We ran HSE06 ΔSCF on r2SCAN geometries on the nearest metal to an H on metal at interstitial H (charge -1) in amorphous multicomponent oxide with In, Ga and Zn cations in a mole ratio of 1:3:6 (remark: not checked against measurements; a learned potential made the glass; some sites include a lasting rearrangement of the glass; most sites probably have a lower form) and found that its 1-standard-deviation spread of the Ga 2p XPS chemical shift over the 7 sites at which that atom is gallium is 0.26 eV and its 1-standard-deviation spread of the Zn 2p XPS chemical shift over the 9 sites at which that atom is zinc is 0.28 eV.
When the nearest metal to an H on metal at interstitial H (charge -1) in a-InGaZnO4 at a low density of 5.53 g/cm³ is calculated with HSE06 ΔSCF on r2SCAN geometries (remark: not checked against measurements; a learned potential made the glass; most sites include a lasting rearrangement of the glass; most sites probably have a lower form), the 1-standard-deviation spread of the Ga 2p XPS chemical shift over the 7 sites at which that atom is gallium is 0.19 eV.
When the nearest metal to an H on metal at an O vacancy holding two H (charge +2) in a-Ga2O3 is calculated with LAK ΔSCF on r2SCAN geometries (remark: not checked against measurements; a learned potential made the glass), the 1-standard-deviation spread of the Ga 2p XPS chemical shift over the 4 sites at which that atom is gallium is 0.31 eV.
We ran HSE06 ΔSCF on r2SCAN geometries on the metal atom (of those within 4 Å) whose 1s level changes most at an O vacancy (charge +2) in amorphous Ga-Zn oxide (Ga:Zn = 5:1) (remark: not checked against measurements; a learned potential made the glass; some sites include a lasting rearrangement of the glass) and found that its 1-standard-deviation spread of the Ga 2p XPS chemical shift over the 7 sites at which that atom is gallium is 0.51 eV.
When the nearest metal to an H on metal at an O vacancy holding one H (charge +1) in amorphous In-Ga oxide (In:Ga = 1:5) is calculated with LAK ΔSCF on r2SCAN geometries (remark: not checked against measurements; a learned potential made the glass; some sites include a lasting rearrangement of the glass), the 1-standard-deviation spread of the Ga 2p XPS chemical shift over the 6 sites at which that atom is gallium is 0.31 eV.
When a metal with a share of the trapped electrons at an O vacancy holding one H (charge -1; with two electrons trapped on metals) in amorphous multicomponent oxide with In, Ga and Zn cations in a mole ratio of 2:1:1 is calculated with HSE06 ΔSCF on r2SCAN geometries (remark: not checked against measurements; a learned potential made the glass; some sites may ionize in a larger cell; some sites aren't minima in HSE06; some sites include a lasting rearrangement of the glass; most sites are probably less stable than at charge +1), the 1-standard-deviation spread of the Ga 2p XPS chemical shift over the 7 sites at which that atom is gallium is 0.40 eV.
When the metal atom (of those within 4 Å) whose 1s level changes most at interstitial H (charge +1) in amorphous In-Ga oxide (In:Ga = 1:1) is calculated with LAK ΔSCF on r2SCAN geometries (remark: not checked against measurements; a learned potential made the glass; some sites include a lasting rearrangement of the glass), the 1-standard-deviation spread of the Ga 2p XPS chemical shift over the 6 sites at which that atom is gallium is 0.31 eV and the 1-standard-deviation spread of the In 3d XPS chemical shift over the 10 sites at which that atom is indium is 0.24 eV.
We ran r2SCAN ΔSCF on the nearest metal to an H on metal at interstitial H (charge -1) in a-InGaO (In:Ga = 1:2) (remark: not checked against measurements; a learned potential made the glass; some sites include a lasting rearrangement of the glass; most sites probably have a lower form) and found that its 1-standard-deviation spread of the Ga 2p XPS chemical shift over the 4 sites at which that atom is gallium is 0.27 eV and its 1-standard-deviation spread of the In 3d XPS chemical shift over the 4 sites at which that atom is indium is 0.43 eV.
We ran LAK ΔSCF on r2SCAN geometries on the metal atom (of those within 4 Å) whose 1s level changes most at an O vacancy (charge +2) in amorphous In-Ga oxide (In:Ga = 2:1) (remark: not checked against measurements; a learned potential made the glass; some sites aren't minima in HSE06; some sites include a lasting rearrangement of the glass) and found that its 1-standard-deviation spread of the Ga 2p XPS chemical shift over the 4 sites at which that atom is gallium is 0.36 eV.
We ran LAK ΔSCF on r2SCAN geometries on the nearest metal to an H on metal at an O vacancy holding one H (charge -1; with two electrons trapped on metals) in amorphous In-Ga-Zn oxide (In:Ga:Zn = 1:1:4) (remark: not checked against measurements; a learned potential made the glass; most sites may ionize in a larger cell; some sites include a lasting rearrangement of the glass; most sites are probably less stable than at charge +1) and found that its 1-standard-deviation spread of the Ga 2p XPS chemical shift over the 4 sites at which that atom is gallium is 0.23 eV and its 1-standard-deviation spread of the Zn 2p XPS chemical shift over the 8 sites at which that atom is zinc is 0.25 eV.
We ran HSE06 ΔSCF on r2SCAN geometries on the metal atom (of those within 4 Å) whose 1s level changes most at an O vacancy (charge +2) in amorphous In-Ga-Zn oxide (In:Ga:Zn = 1:2:1) (remark: not checked against measurements; a learned potential made the glass; some sites include a lasting rearrangement of the glass) and found that its 1-standard-deviation spread of the Ga 2p XPS chemical shift over the 7 sites at which that atom is gallium is 0.35 eV, its 1-standard-deviation spread of the In 3d XPS chemical shift over the 4 sites at which that atom is indium is 0.44 eV and its 1-standard-deviation spread of the Zn 2p XPS chemical shift over the 5 sites at which that atom is zinc is 0.48 eV.